DFT results

## W(110)/Sn-terminated Ti₂SnC(0001) interface
r2SCAN+rVV10 results
work of separation: 3.52 J/m²
metal–substrate work of adhesion Wa (not exceeding 2σ_metal): 3.52 J/m²
contact angle: 95.8 deg
interface spacing: 2.36 angstrom

## cubic PbTiO₃(110) on a GaAs(110) substrate
r2SCAN+rVV10 results
work of separation: 1.36 J/m²
shortest nearest-neighbour distance across the interface: 1.92 angstrom
dipole-induced potential shift at the interface: -1.48 eV

## RbLuSe₂(0001) on a CuInSe₂(110) substrate, coincidence cell 2
r2SCAN+rVV10 results
work of separation: 0.319 J/m²
shortest nearest-neighbour distance across the interface: 3.39 angstrom
dipole-induced potential shift at the interface: -3.03 eV

## In(001) on a Fe₂B(101) substrate
r2SCAN+rVV10 results
work of separation: 2.22 J/m²
shortest nearest-neighbour distance across the interface: 2.46 angstrom
contact potential difference: -0.114 eV

## Fm-3m Tl2PtCl6(100) on P2/c ZnWO4(010)
r2SCAN+rVV10 results
work of separation: 0.278 J/m²
shortest nearest-neighbour distance across the interface: 2.77 angstrom
dipole-induced potential shift at the interface: -0.341 eV

## K₂Se(110) on a GaAs(110) substrate
r2SCAN+rVV10 results
work of separation: 0.645 J/m²
shortest nearest-neighbour distance across the interface: 2.45 angstrom
dipole-induced potential shift at the interface: -2.22 eV

## Pm-3m BaZrO3(100) on F-43m AlSb(110)
r2SCAN+rVV10 results
work of separation: 0.825 J/m²
shortest nearest-neighbour distance across the interface: 1.83 angstrom
dipole-induced potential shift at the interface: -1.98 eV

## I41/amd Mg2NF(101) on R-3m Bi2Te2Se(0001)
r2SCAN+rVV10 results
work of separation: 0.352 J/m²
shortest nearest-neighbour distance across the interface: 3.06 angstrom
dipole-induced potential shift at the interface: -0.575 eV